Computed values

Crystal; Symmetry; Case; Functional; Remark; Result; experimental value
P4S3; R-3m, No. 166; -; SevenNet-l3i5 (machine-learned potential); doubtful: it includes the strain energy of another functional's geometry; enthalpy of formation 0.1 eV atom⁻¹; P4S3 (Pnma): formation enthalpy = -224.6 kJ/mol, or -0.3325 eV/atom (298 K)
Mn6FeGaN2; Fm-3m, No. 225; -; MACE-MPA-0 (machine-learned potential); -; "G_Hill 76.95 GPa; VRH-averaged elastic modulus E 192.0 GPa; second-order elastic constant C11 234.2 GPa; second-order elastic constant C12 72.98 GPa; second-order elastic constant C44 74.60 GPa; Hill-averaged Poisson ratio 0.247"; -
BaCaTi2O6; Pmm2; -1.2% biaxial strain in the (100) plane; evGW@r2SCAN; -; calculated lowest direct band-gap energy E_dir 4.886 eV; -
TlSe-type In0.5Ga0.5Te; -; biaxially strained by -1% in the (100) plane; MACE-MPA-0 (machine-learned potential); -; "ΔE vs. the undeformed cell 0.998 meV/atom; half-trace of the in-plane stress tensor (compression negative) -0.515 GPa"; -
C6H10N4O; P-1, No. 2; at a pressure of 0.5 GPa; rVV10; -; m_e* 2.53 m₀; -
Mg2PbO4; C2/m, No. 12; -; TPSS; -; median photon energy of the optical transitions 6.188 eV; -
RbPtF6; R-3m, No. 166; -; PBEsol; -; volume 16 A^3/atom; -
CdMnSSe; Pmm2, No. 25; AFM, alternating (110) planes; HSE06; -; largest local spin magnetic moment μ_spin 4.376 Bohr magnetons; -
LiCoN; Pmn21, No. 31; biaxially strained by +1.5% in the (010) plane; r²SCAN; -; "N(E) within ~0.2 eV of E_F 0.502 states/eV per atom; ΔE vs. the undeformed cell 2.787 meV/atom; half-trace of the in-plane stress tensor (compression negative) 3.352 GPa"; -
C4H8I4Sn; P-421c, No. 114; biaxially strained by +1.5% in the (110) plane, cell otherwise fixed; PBEsol+D3(BJ); -; calculated bandgap 3.1 eV; -
LiZr4In; Cmmm; -; r²SCAN; -; N(E) within ~0.2 eV of E_F 0.868 states/eV per atom; -
YCuGeS3; P21/m, No. 11; -; DD-PBE0+SOC; -; calculated lowest direct band-gap energy E_dir 2.155 eV; -
CdF2; Pnma, No. 62; -; r²SCAN; doubtful; orientationally averaged effective hole mass (harmonic average) 5.362 m₀; -
CuAg5; Cmmm, No. 65; -; PBEsol; -; volume 16 A^3/atom; -
Nb2SSeTe2; P3m1; P3m1 order with 10% unlike pairs; optB88-vdW; -; N(E) within ~0.4 eV of E_F 0.710 states/eV per atom; -
Cr3Ge5Se2Te6; Cm, No. 8; -; PET-OMat-S (machine-learned potential); -; K_0 40 GPa; -
CoAuCu2In8; I4/mmm; -; r²SCAN; -; calculated bandgap 0.0 eV; -
Sn2BO3Br; P321, No. 150; -; PBEsol; -; "softest optical mode frequency at q = 0 (negative if unstable) 67.36 cm-1; average electronic part of the relative permittivity 5.179; mean long-wavelength refractive index 2.276"; -
LuTi2Ir2; I4/mmm; -; r2SCAN+rVV10; -; N(E) within ~0.2 eV of E_F 0.861 states/eV per atom; -
Ba3SrNb2O9; P-3m1; +2.4% uniaxial strain along [11-20]; B3PW91; -; calculated lowest direct band-gap energy E_dir 4.718 eV; -
ThRhP; F-43m; -; r2SCAN+SOC; -; m_e* 0.33 m₀; -
Pd5Cu3; P4/mmm; +2.25% shear strain between [100] and [001]; BLYP; -; N(E) within ~0.2 eV of E_F 0.975 states/eV per atom; -
Li2CaY3S6; C2/m, No. 12; -; PBEsol; -; θ_D from elastic constants 409.8 K; -
In7Te; Fm-3m, No. 225; -0.75% axial strain in the [110] direction; r²SCAN; doubtful: the k-mesh, or the interpolation on it, may be too coarse; "density ρ 6.967 g/cc; mean nearest-neighbour (NN) spacing 3.375 Å; shortest bond length from In to its first coordination sphere 3.375 Å; longest In–neighbour distance in the first coordination sphere 3.407 Å; mean transverse strain ε_trans 0.291 %"; -